Simulation summary

With GGA-PBEsol, we obtain for Pb substituting for Ga in TiNbGaAl [Pmmm] (1 in 8) a N(E) within ~0.4 eV of EF of 0.559 states/eV per atom.

Calculations on a neutral native Zn interstitial in Ba2Pt3Zn6 [P31m, #157] (supercell size: 33 atoms, reference: pure elements) with r²SCAN yield a defect formation energy of -0.12 eV.

Calculations on an ordered Sn0.5Ge0.5Se0.5Te0.5(010) slab [R3m, #160] (film 4.2 angstroms in thickness) with HSE yield a calculated minimum direct band gap of 1.412 eV.

Calculations on a substitutional In impurity at the Si site in HfPdSi [Pnma, #62] (site fraction 1/8) with PET-OMAD-S (machine-learned potential) yield a substitution energy of 2.10 eV.